DFT results

r²SCAN + Landauer transport run on H at the Σ = 9 (114)[1-10] symmetric tilt grain boundary in bcc Mo, interstitial, 1.19 solute atoms per nm² (remark: this method missed its lab check on pure metals' clean boundaries) finished: excess specific resistance relative to the clean boundary = -0.026 fΩ m², area-normalized resistance = 0.864 fΩ m², average reflection probability R = 51.5 %, specific Landauer conductance (per unit area) = 0.5959 ×10¹⁵ S/m²
LDA + Landauer transport run on Mn at the (11-22)[1-100] symmetric tilt grain boundary in hcp Ru, substituting for Ru, 4.23 solute atoms per nm² (remark: the same calculation in r2SCAN missed its lab check on pure metals' clean boundaries; the functionals differ widely on the added resistance; what a magnetic solute adds depends strongly on the functional; may not be converged) finished: excess specific resistance relative to the clean boundary = 0.088 fΩ m², area-normalized resistance = 0.478 fΩ m², average reflection probability R = 44.5 %, specific Landauer conductance (per unit area) = 0.9309 ×10¹⁵ S/m²
r²SCAN + Landauer transport run on Sc at the Σ5 (210)[001] symmetric tilt grain boundary in fcc Rh, substituting for Rh, 3.1 solute atoms per nm² (remark: this method missed its lab check on pure metals' clean boundaries; may not be converged) finished: excess specific resistance relative to the clean boundary = 0.168 fΩ m², area-normalized resistance = 0.476 fΩ m², average reflection probability R = 52.9 %, specific Landauer conductance (per unit area) = 1.110 ×10¹⁵ S/m²
LAK + Landauer transport run on H interstitial at the Σ9 (221)[1-10] symmetric tilt GB of NiAl (CsCl structure), 1.35 solute atoms per nm² (remark: the same calculation in r2SCAN missed its lab check on pure metals' clean boundaries; a lower structure may exist; may not be converged) finished: excess specific resistance relative to the clean boundary = -0.010 fΩ m², area-normalized resistance = 1.17 fΩ m², average reflection probability R = 55.4 %, specific Landauer conductance (per unit area) = 0.4720 ×10¹⁵ S/m²
PBEsol + Landauer transport run on Zn-substituted Σ5 (310)[001] STGB (Al site) of CsCl-type RuAl, 1.18 solute atoms per nm² (remark: the same calculation in r2SCAN missed its lab check on pure metals' clean boundaries; may not be converged) finished: excess specific resistance relative to the clean boundary = 0.030 fΩ m², area-normalized resistance = 2.28 fΩ m², average reflection probability R = 74.9 %, specific Landauer conductance (per unit area) = 0.3290 ×10¹⁵ S/m²
LAK + Landauer transport run on S at the Σ3 (111)[1-10] symmetric tilt grain boundary (coherent twin) in fcc Cu, substituting for Cu, 3.01 solute atoms per nm² (remark: the same calculation in r2SCAN missed its lab check on pure metals' clean boundaries; the solute hardly binds there; the solute's site lies off the boundary plane; may not be converged) finished: excess specific resistance relative to the clean boundary = 0.384 fΩ m², area-normalized resistance = 0.409 fΩ m², average reflection probability R = 31.3 %, specific Landauer conductance (per unit area) = 0.7652 ×10¹⁵ S/m²
r²SCAN + Landauer transport run on B at the Σ7(321)[-111] symmetric tilt GB in fcc Ir, interstitial, 1.21 solute atoms per nm² (remark: this method missed its lab check on pure metals' clean boundaries; may not be converged) finished: excess specific resistance relative to the clean boundary = -0.052 fΩ m², area-normalized resistance = 0.703 fΩ m², average reflection probability R = 58.5 %, specific Landauer conductance (per unit area) = 0.8319 ×10¹⁵ S/m²
PBEsol + Landauer transport run on O interstitial at a (113) twin boundary in C54-phase TiSi2, 2.79 solute atoms per nm², with a the shortest axis and c the longest (remark: the same calculation in r2SCAN missed its lab check on pure metals' clean boundaries; may not be converged) finished: excess specific resistance relative to the clean boundary = 0.5 fΩ m², area-normalized resistance = 2.16 fΩ m², average reflection probability R = 56.4 %, specific Landauer conductance (per unit area) = 0.2616 ×10¹⁵ S/m²